DFT results

## reduced-density amorphous InGaZnO4 (ρ = 5.53 g cm⁻³), O atom (of a hydroxyl; neighbours Ga at 1.94 Å (which has 4 O), Zn at 2.08 Å (4 O), Zn at 2.11 Å (4 O); H at 0.986 Å; 0.99 Å from the defect) at interstitial H (charge +1; as a hydroxyl; nearest metals Zn at 2.5 Å, Ga at 2.5 Å, Zn at 2.5 Å, Ga at 2.7 Å and Zn at 3.0 Å)
HSE06 on r2SCAN geometries results
remark: such values missed their lab check; a learned potential made the glass
¹⁷O quadrupole coupling C_Q (eQV_zz/h): -5.39 MHz
η_Q: 0.61

## amorphous 5:1:3 indium-gallium-zinc oxide, O atom (bonded to 3 In; 3.50 Å from the defect) at an O vacancy (charge +2; the missing O was bonded to 4 In; nearest metals In at 2.1 Å, In at 2.4 Å, In at 2.5 Å, In at 2.6 Å and Zn at 3.7 Å)
LAK on r2SCAN geometries results
remark: such values missed their lab check; a learned potential made the glass
¹⁷O quadrupole coupling C_Q (eQV_zz/h): 5.53 MHz

## amorphous In-Ga-O with In:Ga = 3:1, O atom (bonded to 1 In and 2 Ga; 3.52 Å from the defect) at interstitial H (charge -1; as a hydroxyl; nearest metals Ga at 2.5 Å, Ga at 2.5 Å, In at 2.5 Å, In at 2.6 Å and In at 2.7 Å)
LAK on r2SCAN geometries results
remark: such values missed their lab check; a learned potential made the glass; metals trap two of the electrons, and in HSE06 such forms are almost never as stable as charge +1
¹⁷O quadrupole coupling C_Q (eQV_zz/h): 4.31 MHz

## amorphous 3:1:2 indium-gallium-zinc oxide, O atom (bonded to 2 In, 1 Ga and 1 Zn at 2.02 to 2.24 Å), quenched sample no. 2, free of defects
HSE06 on r2SCAN geometries results
remark: such values missed their lab check; a learned potential made the glass
¹⁷O quadrupole coupling C_Q (eQV_zz/h): 2.01 MHz

## amorphous 4:2:3 indium-gallium-zinc oxide, O atom (bonded to 4 In; 3.98 Å from the defect) at an O vacancy holding one H (charge -1; as H on metal; the missing O was bonded to 2 In and 1 Zn; nearest metals In at 1.7 Å, In at 2.1 Å, Zn at 2.1 Å, In at 3.4 Å and In at 3.5 Å)
r2SCAN results
remark: such values missed their lab check; a learned potential made the glass; metals trap two of the electrons, and in HSE06 such forms are almost never as stable as charge +1; the sign means little, as η is near 1
¹⁷O quadrupole coupling C_Q (eQV_zz/h): 3.25 MHz
η_Q: 0.98

## amorphous 10:1:1 indium-gallium-zinc oxide, O atom (bonded to 3 In and 1 Zn; 2.59 Å from the defect) at interstitial H (charge -1; as H on metal; nearest metals In at 2.0 Å, In at 2.0 Å, In at 2.5 Å, In at 3.0 Å and Zn at 3.1 Å)
r2SCAN results
remark: such values missed their lab check; a learned potential made the glass; usually not the lowest form at this charge
¹⁷O quadrupole coupling C_Q (eQV_zz/h): -2.65 MHz
η_Q: 0.53